First-principles data

Task: estimate the r²SCAN result for vacancy-mediated migration of cobalt in Al2Cu (I4/mcm, #140) (starting from an Co_Al–V_Al pair, whose minimum-energy arrangement puts Co on the Cu sublattice).
Answer: Bader charge of Co (in the lowest state) -2.76 e, magnetic moment of Co (in the lowest state) 0 μB, relaxation volume (in the lowest state) -10.3 Å³, shortest Co-Cu distance (in the lowest state) 2.38 Å and shortest Co-Al distance (in the lowest state) 2.39 Å

Q: What does DD-PBE0 on HSE06 geometries give for a boron dopant on a gallium site paired with a manganese dopant on a gallium site in wurtzite GaN (charge +2, spin 1, about Cs symmetry, nucleus: Mn with 4 N at 1.69 to 1.85 Å, part of the defect and with the most spin) (remark: not checked against measurements)?
A: The quadrupole coupling eQVzz/h of ⁵⁵Mn is 21.1 MHz.